Simulation summary

Formula & Space group & System & Method & Remark & Atomic volume [A^3/atom] \\
\hline
Ir2PdCd3 & Cmmm & - & GGA-PBEsol & - & 16.2 \\
Ga$_{3}$BP$_{3}$Sb & Amm2 & - & r²SCAN & - & 19.7 \\
Mg$_{4}$Te$_{3}$O & P-43m & - & SevenNet-0 (machine-learned potential) & - & 27.5 \\
Ag$_{2}$HgSnSTe$_{3}$ & Cm & under 4 GPa pressure & GGA-PBEsol & - & 27.4 \\
Zn2Si2P2SbAs & P1 & - & MACE-MPA-0 (machine-learned potential) & - & 22.1 \\
CaY$_{3}$ & P-6m2 & - & PET-OMat-S (machine-learned potential) & - & 34.5 \\
Sc$_{2}$InGaO$_{6}$ & P-3m1 & under 3 GPa pressure & r2SCAN+D3(BJ) & - & 11.9 \\
Cu$_{2}$GaBTe$_{4}$ & I-4 & +1% axial strain in the [100] direction & SevenNet-l3i5+D3(BJ) (machine-learned potential) & - & 24.2 \\
Ti$_{2}$Si & P-62m & - & GGA-PBEsol & - & 15.3 \\
SrMn$_{2}$Sb$_{2}$ & P-3m1 & biaxially strained by +2% in the (0001) plane & SevenNet-l3i5 (machine-learned potential) & not the ground state; doubtful: it relaxed to a cell whose proportions differ from the given one's by over 8% & 29.1 \\
LiYPdSi & F-43m & - & AM05 & - & 16.3 \\
CdHg$_{4}$S$_{2}$Se$_{3}$ & Imm2 & - & LDA & - & 26.6 \\
V$_{2}$Zn$_{2}$C & R-3m & - & r2SCAN+D3(BJ)-ATM & - & 12.2 \\
Pd$_{4}$AuIn & C2/m & under 3 GPa pressure & PET-MAD-S 1.6 (machine-learned potential) & - & 15.8 \\
LaMnBiO$_{6}$ & P312 & - & B1WC & not the ground state & 13.5 \\
indium arsenate & I4$_{1}$/amd & - & GGA-PBEsol & - & 12.3 \\